At the HSE06-D3(BJ)//r2SCAN+rVV10 level, PCl3 adsorbed on Ge(100)-(2×1), with one H on each dimer atom (1.28 nm² cell) (remark: not checked against measurements) shows an E_ads of the molecule (negative = bound) of -0.47 eV. According to r2SCAN+rVV10, HfCl4 adsorbed on a full inhibitor layer of 2,2,6,6-tetramethyl-3,5-heptanedione (enol) (bound by Hthd + OH* → C11H19O2* + H2O; 1.4 per nm²) on amorphous SiO2 with 4.1 OH per nm² (1.45 nm² cell) (remark: not checked against measurements; one patch of a glass that a learned potential made; the reference layer relaxed to a lower form; the slab has a lower form) has an E_ads of the molecule (negative = bound) of -1.02 eV.